DFT results

| Compound | System | Functional | Remark | Lattice thermal conductivity at 300 K (1e17 defects/cm³) [W/(m K)] | Lattice thermal conductivity at 300 K (1e18 defects/cm³) [W/(m K)] | Lattice thermal conductivity at 300 K (1e19 defects/cm³) [W/(m K)] | Lattice thermal conductivity at 300 K (1e20 defects/cm³) [W/(m K)] |
|---|---|---|---|---|---|---|---|
| beta-SiC | Cd_Si defect, charge state +1, 3 unpaired electrons, free-carrier scattering neglected | HSE06 (partly with r2SCAN force constants) + T-matrix and Boltzmann transport | the same calculation in r2SCAN missed its lab check on dopants that give free carriers; the defect's scattering is probably a little low; leaves out scattering by the defect's spin or reorientation; may not be converged in the phonon mesh; from a small supercell, whose images affect the defect strongly | 536 | 507 | 404 | 197 |